Computed values

Compound, Space group, Case, Method, Remark, ⁹¹Zr dipolar hyperfine term T (A∥ = a_iso + 2T) [MHz]
HfZrO4, Pc, "Al on Hf's site next to W on Hf's site, polar orthorhombic phase, Hf and Zr in alternate (001) planes, charge 0, spin 1/2, about C1 symmetry, nucleus: Zr with 7 O at 2.01 to 2.35 Å, 3.46 Å from the atom with the most spin", PBEsol on HSE06 geometries, hardly checked against measurements for such a metal; the isotropic part lacks core polarization, 0.46
baddeleyite (ZrO2), -, "vacancy–titanium complex (v_{O}–Ti_{Zr}), charge 0, spin 1, on the O site with 3 Zr at a mean 2.09 Å, about C1 symmetry, nucleus: Zr with 6 O at 2.03 to 2.26 Å, 3.39 Å from the atom with the most spin", DD-PBE0 on HSE06 geometries, hardly checked against measurements for such a metal; the isotropic part lacks core polarization, -4.88